Computed values

| formula | case | theory | remark | energy required for removal at the least strongly held site found, any ligands being taken from the surface [eV] |
|---|---|---|---|---|
| initially bare Si(111), with adatoms and rest atoms (2×2), after adsorbing 1.3 I per nm² | removal of one surface atom as SiI2(g), 1.53 nm² cell | HSE06//r²SCAN+rVV10 | not checked against measurements; a rebuilt layer, which a real surface needn't reach; an upper bound | 4.49 |
| H-covered 4H-SiC(0001) face (H:Si = 1:1 in the top layer) after 3.1 H per nm² are replaced by I | removal of one surface atom as SiI(g), simulation cell with a 0.98 nm² cross-section parallel to the surface | rev-vdW-DF2//r²SCAN+rVV10 | not checked against measurements; an upper bound; on the hexagonally stacked one of this polytype's two terraces | 9.11 |
| initially bare GaN(10-10), after replacing 3.0 N per nm² by 3 Br each | removal of one surface atom as GaBr3(g), 0.99 nm² cell | RPBE//r²SCAN+rVV10 | not checked against measurements; a rebuilt layer, which a real surface needn't reach; an upper bound | 0.87 |
| I-covered Ge(100) at 12.5 I atoms/nm², starting from the clean p(2×2) buckled-dimer surface | removal of one surface atom as GeI4(g), simulation cell with a 1.28 nm² cross-section parallel to the surface | HSE06//r²SCAN+rVV10 | not checked against measurements; a lower structure may exist; a rebuilt layer, which a real surface needn't reach; an upper bound | 0.60 |
| rearranged m-ZrO<sub>2</sub>(001) slab with HBr adsorbed on the bare surface at an areal density of 5.6 nm⁻² | removal of one surface atom as ZrBr4(g), simulation cell with a 1.07 nm² cross-section parallel to the surface | RPBE//r²SCAN+rVV10 | not checked against measurements; a rebuilt layer, which a real surface needn't reach; an upper bound | -0.36 |